First-principles data

With r2SCAN, we obtain for La_Zr in the TiN(001)/m-ZrO₂(010)/TiN(001) stack (2.7 Å from the electrode's outer plane at interface 1, at a site bonded to 1 N + 6 O, 9.2×10¹³ per cm²) (remark: one site in one model) a number of Bader electrons that the electrode gains from the defect of -0.43, a length of the La atom's shortest bond, to O of 2.25 Å and a Bader charge of the La atom of 2.17 e.